{"compound": "Hf₃TiS₈", "space_group": "R3̄m, no. 166", "method": "GGA-PBEsol", "remark": "doubtful: the cell and its end members may not have kept one structure", "energy relative to the composition-weighted average of TiS₂ and HfS₂ in their Fd3̄m forms [meV atom⁻¹]": 9.362}
{"compound": "Pb₄P₂IBr", "space_group": "P2/m, no. 10", "system": "on the lattice of Ba4P2IBr", "method": "PET-MAD-S 1.6 (machine-learned potential)", "frequency of the lowest Γ-point optical mode (negative values denote imaginary frequencies) [cm^-1]": -62.65}